First-principles data

## intermetallic AuSn (space group P2<sub>1</sub>/m, #11)
AM05 results
remark: doubtful: it includes the strain energy of another functional's geometry
ΔE (vs. P63/mmc phase): 27.95 meV atom⁻¹